Compound; Symmetry; Theory; N(E) within ~0.4 eV of EF [states/eV per atom]
tetragonal Zr5TaSi4; P4/m; r²SCAN+SOC; 0.589